Simulation summary

Calculations on a neutral F interstitial in In2NAs (space group P1) (relative to the pure elements, supercell of 24 atoms) with PBEsol+D3 (remark: doubtful: it includes the strain energy of another functional's geometry) yield a formation enthalpy of -2.65 eV.

With hybrid DFT (HSE06), we obtain for a neutral Ta vacancy defect in intermetallic Ta4Nb (space group I4/m) (25-atom supercell, Nb-rich conditions) (remark: doubtful: it includes the strain energy of another functional's geometry) a formation enthalpy of 3.28 eV.

With rev-vdW-DF2, we obtain for neutral interstitial Se in Hf3Se4Te2 (space group C2/m) (relative to the pure elements, supercell of 27 atoms) (remark: doubtful: it includes the strain energy of another functional's geometry) a formation enthalpy of 1.62 eV.

With vdW-DF2, we obtain for a neutral Ni-on-Ge antisite in LaNiGeN (space group P4/nmm) (32-atom cell, from the pure elements) (remark: doubtful: it includes the strain energy of another functional's geometry) a formation enthalpy of 0.42 eV.

Calculations on a neutral Ag-on-Sc antisite in ScPdAuAg (space group I-4m2) (32-atom cell, from the pure elements) with DFT (r2SCAN) yield a formation enthalpy of 2.01 eV.

With hybrid DFT (HSE06), we obtain for a neutral Mo vacancy in ZrMoAl6 (space group P4/mmm) (32-atom cell, from the pure elements) (remark: doubtful: it includes the strain energy of another functional's geometry) a formation enthalpy of 1.61 eV.

Calculations on a neutral Mg vacancy defect (next to 1 S and 3 Te) in Mg2Zn2S3Te (space group P3m1) (relative to the pure elements, supercell of 32 atoms) with DFT-PBEsol yield a formation enthalpy of 1.97 eV.

Calculations on a neutral Se vacancy defect (site 2 of 3) in Cd7Se5Te2 (space group I-4m2) (relative to the pure elements, supercell of 28 atoms) with DFT-PBEsol (remark: doubtful: the cell's symmetry or starting geometry may have kept it from a lower structure) yield a formation enthalpy of 2.62 eV.

Calculations on a neutral Ge-on-Ru antisite (site 3 of 3) in Sc6Ru5Ge (scandium ruthenium germanide) (space group Immm) (relative to the pure elements, supercell of 24 atoms) with hybrid DFT (HSE06) (remark: doubtful: it includes the strain energy of another functional's geometry) yield a formation enthalpy of -0.66 eV.

With DFT-PBEsol, we obtain for a neutral Ta vacancy (15-fold site) in Ta4Rh3 (space group P6/mmm) (28-atom cell, Rh-rich) a formation enthalpy of 3.46 eV.

Calculations on a neutral In vacancy (site 2 of 4) in In2SeS (space group P63mc) (48-atom cell, from the pure elements) with r2SCAN+D3(BJ) yield a formation enthalpy of 3.30 eV.

With r2SCAN+rVV10, we obtain for a neutral Li interstitial in CsGeO6I (space group P312) (27-atom cell, from the pure elements) (remark: doubtful: it includes the strain energy of another functional's geometry) a formation enthalpy of -2.12 eV.